DFT results

| Compound | Symmetry | Method | Result |
|---|---|---|---|
| Sc₃Zr₃MnBi₂ | P6̄2m | r2SCAN | main component V_zz of the EFG tensor at Bi 6.32 ×10²¹ V/m²; Bi quadrupolar asymmetry parameter η_Q 0.36; magnitude of e²qQ/h at the Bi site 64.5 MHz; highest-frequency Bi NQR line 10.6 MHz |
| Rb₂CaF₄ | I4/mmm | r2SCAN | main component V_zz of the EFG tensor at Rb -3.12 ×10²¹ V/m²; Rb quadrupolar asymmetry parameter η_Q 0.00; magnitude of e²qQ/h at the Rb site 10.1 MHz; highest-frequency Rb NQR line 5.03 MHz; main component V_zz of the EFG tensor at Ca -0.037 ×10²¹ V/m²; Ca quadrupolar asymmetry parameter η_Q 0.00 |
| MgCu₂In₂ | Pmmn | r2SCAN | main component V_zz of the EFG tensor at Mg -1.01 ×10²¹ V/m²; Mg quadrupolar asymmetry parameter η_Q 0.76; magnitude of e²qQ/h at the Mg site 4.85 MHz; highest-frequency Mg NQR line 1.34 MHz |
| La₄CuTe₃ | Cmmm | r2SCAN+rVV10 | main component V_zz of the EFG tensor at Cu -3.61 ×10²¹ V/m²; Cu quadrupolar asymmetry parameter η_Q 0.67; magnitude of e²qQ/h at the Cu site 19.2 MHz; highest-frequency Cu NQR line 10.3 MHz |
| CuSc₅Se₈ | F4̄3m | r2SCAN | main component V_zz of the EFG tensor at Cu 0.00 ×10²¹ V/m² |
| NbCuGeSi | P4/nmm | r2SCAN | main component V_zz of the EFG tensor at Nb -1.89 ×10²¹ V/m²; Nb quadrupolar asymmetry parameter η_Q 0.00; magnitude of e²qQ/h at the Nb site 14.6 MHz; highest-frequency Nb NQR line 2.44 MHz; main component V_zz of the EFG tensor at Cu 1.45 ×10²¹ V/m²; Cu quadrupolar asymmetry parameter η_Q 0.00 |
| CaCe₂I₆ | C2/m | r2SCAN+rVV10 | main component V_zz of the EFG tensor at Ca -0.36 ×10²¹ V/m²; Ca quadrupolar asymmetry parameter η_Q 0.78; magnitude of e²qQ/h at the Ca site 0.351 MHz; highest-frequency Ca NQR line 0.070 MHz |
| RbCdSnBr5 | C2/c | r2SCAN+rVV10 | main component V_zz of the EFG tensor at Sn -8.70 ×10²¹ V/m²; Sn quadrupolar asymmetry parameter η_Q 0.08 |
| Mn₃Fe₂Cr(PO₄)₆ | P1 | r2SCAN+U | main component V_zz of the EFG tensor at Cr -0.80 ×10²¹ V/m²; Cr quadrupolar asymmetry parameter η_Q 0.43; magnitude of e²qQ/h at the Cr site 2.91 MHz; highest-frequency Cr NQR line 1.50 MHz |
| TaMo3BeB3 | Amm2 | r2SCAN | main component V_zz of the EFG tensor at Ta -3.81 ×10²¹ V/m²; Ta quadrupolar asymmetry parameter η_Q 0.62; magnitude of e²qQ/h at the Ta site 292 MHz; highest-frequency Ta NQR line 60.1 MHz; main component V_zz of the EFG tensor at Be 0.08 ×10²¹ V/m²; Be quadrupolar asymmetry parameter η_Q 0.87 |
| Ba₂SrCaAu | P4/mmm | r2SCAN | main component V_zz of the EFG tensor at Ba -7.42 ×10²¹ V/m²; Ba quadrupolar asymmetry parameter η_Q 0.15; magnitude of e²qQ/h at the Ba site 42.3 MHz; highest-frequency Ba NQR line 21.2 MHz; main component V_zz of the EFG tensor at Sr -0.25 ×10²¹ V/m²; Sr quadrupolar asymmetry parameter η_Q 0.00 |
| Ca₂ScAg₂ | P4/mbm | r2SCAN | main component V_zz of the EFG tensor at Ca -1.36 ×10²¹ V/m²; Ca quadrupolar asymmetry parameter η_Q 0.46; magnitude of e²qQ/h at the Ca site 1.34 MHz; highest-frequency Ca NQR line 0.281 MHz; main component V_zz of the EFG tensor at Sc 1.73 ×10²¹ V/m²; Sc quadrupolar asymmetry parameter η_Q 0.00 |